First-principles data

wurtzite-type AlN with magnesium substituted on 25% and tantalum on 12.5% of the cation sites, (0001) thin film under -3% biaxial strain, one quasirandom Al30Mg12Ta6N48 supercell by PBEsol (remark: the same calculation in r2SCAN+rVV10 missed its lab check) → electronic dielectric constant in the basal plane 5.20, optical dielectric constant along the c-axis 5.61
amorphous TiO2 with 4.1 OH/nm², ethanol adsorbed, surface cell area 1.46 nm², p = 10 Pa by transition-state theory on r2SCAN+rVV10 (remark: not checked against measurements; one patch of a glass that a learned potential made) → log10 θeq of the intact molecule at 250 °C, neglecting reactions -2.2